DFT results

SrF3 (space group P21/m) by r²SCAN shifted to the HSE06 gap → n(0) 1.68, electronic dielectric constant 2.83, refractive index at 589 nm 1.75, birefringence Δn at long wavelengths 0.623, birefringence at a wavelength of 589 nm 0.767, direct absorption edge (α = 1 μm⁻¹) 3.97 eV
Pb2Br3F (space group C2/m, no. 12) by r²SCAN+rVV10 shifted to the HSE06 gap → n(0) 2.15, electronic dielectric constant 4.62, refractive index at 589 nm 2.24, birefringence Δn at long wavelengths 0.015, birefringence at a wavelength of 589 nm 0.018, V_d 17
KH7C3O3 (space group C2/m) by r²SCAN+rVV10 shifted to the HSE06 gap → n(0) 1.59, electronic dielectric constant 2.51, refractive index at 589 nm 1.60, birefringence Δn at long wavelengths 0.029, birefringence at a wavelength of 589 nm 0.031, V_d 66
ordered Sr0.25Ca0.75MgSi2O6 (space group P2, no. 3) by r²SCAN shifted to the HSE06 gap → n(0) 1.66, electronic dielectric constant 2.76, refractive index at 589 nm 1.67, birefringence Δn at long wavelengths 0.029, birefringence at a wavelength of 589 nm 0.030, V_d 75
ZnSiF6·6H2O (space group R-3, no. 148) by r²SCAN+rVV10 shifted to the HSE06 gap → n(0) 1.41, electronic dielectric constant 1.98, refractive index at 589 nm 1.41, birefringence Δn at long wavelengths 0.010, birefringence at a wavelength of 589 nm 0.010, V_d 110 [observed: refractive index = 1.3824]
LiSrLa3MnO8 (space group Amm2, no. 38) by r²SCAN+U shifted to the HSE06 gap → n(0) 2.12, electronic dielectric constant 4.48, refractive index at 589 nm 2.17, birefringence Δn at long wavelengths 0.068, birefringence at a wavelength of 589 nm 0.078, V_d 26
BaAuScTe2Se (space group Cmcm, no. 63) by r²SCAN+rVV10 shifted to the HSE06 gap → n(0) 3.06, electronic dielectric constant 9.35, refractive index at 589 nm 3.60, birefringence Δn at long wavelengths 0.137, birefringence at a wavelength of 589 nm 0.302, direct absorption edge (α = 1 μm⁻¹) 1.42 eV
Fr4BeBi2 (space group R-3m, no. 166) by r²SCAN shifted to the HSE06 gap + spin-orbit coupling → n(0) 2.54, electronic dielectric constant 6.46, refractive index at 589 nm 3.02, birefringence Δn at long wavelengths 0.293, birefringence at a wavelength of 589 nm 0.869, direct absorption edge (α = 1 μm⁻¹) 1.32 eV
TlPbBr3 (space group R3c, no. 161) by r²SCAN+rVV10 shifted to the HSE06 gap → n(0) 2.16, electronic dielectric constant 4.68, refractive index at 589 nm 2.29, birefringence Δn at long wavelengths 0.065, birefringence at a wavelength of 589 nm 0.076, V_d 12
Ba2In2O5 (space group P4/mmm, no. 123) by r²SCAN shifted to the HSE06 gap → n(0) 2.03, electronic dielectric constant 4.12, refractive index at 589 nm 2.15, birefringence Δn at long wavelengths 0.089, birefringence at a wavelength of 589 nm 0.140, direct absorption edge (α = 1 μm⁻¹) 2.33 eV
KLi2NpI6 (space group R3, no. 146) by r²SCAN+rVV10 shifted to the HSE06 gap → n(0) 1.89, electronic dielectric constant 3.56, refractive index at 589 nm 1.93, birefringence Δn at long wavelengths 0.007, birefringence at a wavelength of 589 nm 0.011, V_d 27
TiO2 (space group C2/m, no. 12) by r²SCAN shifted to the HSE06 gap → n(0) 2.35, electronic dielectric constant 5.51, refractive index at 589 nm 2.45, birefringence Δn at long wavelengths 0.240, birefringence at a wavelength of 589 nm 0.261, V_d 18 [observed: TiO2 (anatase, I41/amd): refractive index = 2.55 (visible); TiO2 (rutile, P42/mnm): electronic permittivity = 7.3 (square of refractive index), size of the birefringence = 0.287 (visible)]
NiGaCr4Se8 (space group F-43m, no. 216) by r²SCAN shifted to the HSE06 gap → n(0) 3.52, electronic dielectric constant 12.4, refractive index at 589 nm 3.35, direct absorption edge (α = 1 μm⁻¹) 0.85 eV, calculated onset–gap separation (E_onset − E_gap) 0.00 eV, direct absorption edge (α = 10 μm⁻¹) 1.33 eV
C20H10F6 (space group C2/c, no. 15) by r²SCAN+rVV10 shifted to the HSE06 gap → n(0) 1.87, electronic dielectric constant 3.51, refractive index at 589 nm 1.99, birefringence Δn at long wavelengths 0.677, birefringence at a wavelength of 589 nm 0.821, V_d 7.9
Bi2TiO5 (space group C2/c, no. 15) by r²SCAN shifted to the HSE06 gap → n(0) 2.21, electronic dielectric constant 4.87, refractive index at 589 nm 2.29, birefringence Δn at long wavelengths 0.022, birefringence at a wavelength of 589 nm 0.027, V_d 21
SrCd(OH)2Cl2 (space group P3m1, no. 156) by r²SCAN+rVV10 shifted to the HSE06 gap → n(0) 1.75, electronic dielectric constant 3.05, refractive index at 589 nm 1.77, birefringence Δn at long wavelengths 0.014, birefringence at a wavelength of 589 nm 0.018, V_d 42
Mn2VO9 (space group P21) by r²SCAN+U+rVV10 shifted to the HSE06 gap → n(0) 2.46, electronic dielectric constant 6.06, refractive index at 589 nm 3.04, birefringence Δn at long wavelengths 0.120, birefringence at a wavelength of 589 nm 0.499, direct absorption edge (α = 1 μm⁻¹) 2.12 eV
Rb2AgScI6 (space group Fm-3m, no. 225) by r²SCAN+rVV10 shifted to the HSE06 gap → n(0) 2.09, electronic dielectric constant 4.35, refractive index at 589 nm 2.22, V_d 9.4, direct absorption edge (α = 1 μm⁻¹) 3.18 eV, calculated onset–gap separation (E_onset − E_gap) 0.04 eV
Tl2MnTe3O12 (space group R-3m) by r²SCAN shifted to the HSE06 gap → n(0) 2.12, electronic dielectric constant 4.51, refractive index at 589 nm 2.21, birefringence Δn at long wavelengths 0.071, birefringence at a wavelength of 589 nm 0.091, V_d 16
Sr(H2S)(SH)2 (space group Pmc21, no. 26) by r²SCAN+rVV10 shifted to the HSE06 gap → n(0) 1.91, electronic dielectric constant 3.63, refractive index at 589 nm 1.95, birefringence Δn at long wavelengths 0.126, birefringence at a wavelength of 589 nm 0.142, V_d 26
CsTlPbF6 (space group P312, no. 149) by r²SCAN shifted to the HSE06 gap → n(0) 1.55, electronic dielectric constant 2.39, refractive index at 589 nm 1.57, birefringence Δn at long wavelengths 0.055, birefringence at a wavelength of 589 nm 0.064, V_d 31
PtSiSb (space group P21/c, no. 14) by r²SCAN shifted to the HSE06 gap → n(0) 4.92, electronic dielectric constant 24.2, refractive index at 589 nm 4.77, birefringence Δn at long wavelengths 0.465, birefringence at a wavelength of 589 nm 0.650, direct absorption edge (α = 1 μm⁻¹) 0.81 eV
Cs2Cu3TiF12 (space group P21/c, no. 14) by r²SCAN shifted to the HSE06 gap → n(0) 1.52, electronic dielectric constant 2.30, refractive index at 589 nm 1.53, birefringence Δn at long wavelengths 0.052, birefringence at a wavelength of 589 nm 0.057, V_d 56
AgInSnSe4 (space group I-4, no. 82) by r²SCAN+rVV10 shifted to the HSE06 gap → n(0) 2.77, electronic dielectric constant 7.66, refractive index at 589 nm 3.16, birefringence Δn at long wavelengths 0.024, birefringence at a wavelength of 589 nm 0.025, direct absorption edge (α = 1 μm⁻¹) 1.60 eV
Y2AgCuO4 (space group P-6m2, no. 187) by r²SCAN shifted to the HSE06 gap → n(0) 2.05, electronic dielectric constant 4.20, refractive index at 589 nm 2.12, birefringence Δn at long wavelengths 0.096, birefringence at a wavelength of 589 nm 0.122, V_d 19
AmBO3 (space group Pnma) by r²SCAN shifted to the HSE06 gap → n(0) 1.92, electronic dielectric constant 3.70, refractive index at 589 nm 1.97, birefringence Δn at long wavelengths 0.155, birefringence at a wavelength of 589 nm 0.198, V_d 23
Cs4Mg3F10 (space group Cmce, no. 64) by r²SCAN shifted to the HSE06 gap → n(0) 1.48, electronic dielectric constant 2.19, refractive index at 589 nm 1.49, birefringence Δn at long wavelengths 0.003, birefringence at a wavelength of 589 nm 0.003, V_d 93
K2NaMoO4 (space group I-4, no. 82) by r²SCAN+U shifted to the HSE06 gap → n(0) 1.79, electronic dielectric constant 3.22, refractive index at 589 nm 1.85, birefringence Δn at long wavelengths 0.076, birefringence at a wavelength of 589 nm 0.081, direct absorption edge (α = 1 μm⁻¹) 2.38 eV
ordered Rb2Mg0.5Cd0.5Pb (space group C2/m, no. 12) by r²SCAN shifted to the HSE06 gap + spin-orbit coupling → n(0) 3.64, electronic dielectric constant 13.3, refractive index at 589 nm 2.72, birefringence Δn at long wavelengths 0.865, birefringence at a wavelength of 589 nm 1.193, direct absorption edge (α = 1 μm⁻¹) 0.58 eV
KP15 (space group P-1, no. 2) by r²SCAN+rVV10 shifted to the HSE06 gap → n(0) 2.82, electronic dielectric constant 7.96, refractive index at 589 nm 3.16, birefringence Δn at long wavelengths 0.375, birefringence at a wavelength of 589 nm 0.583, direct absorption edge (α = 1 μm⁻¹) 2.33 eV
HgMnSe2 (space group P3m1) by r²SCAN+rVV10 shifted to the HSE06 gap → n(0) 5.34, electronic dielectric constant 28.5, refractive index at 589 nm 3.12, birefringence Δn at long wavelengths 0.550, birefringence at a wavelength of 589 nm 0.816, direct absorption edge (α = 1 μm⁻¹) 0.52 eV
Al(OH)2Cl·2H2O (space group C2/c, no. 15) by r²SCAN+rVV10 shifted to the HSE06 gap → n(0) 1.51, electronic dielectric constant 2.29, refractive index at 589 nm 1.52, birefringence Δn at long wavelengths 0.037, birefringence at a wavelength of 589 nm 0.037, V_d 68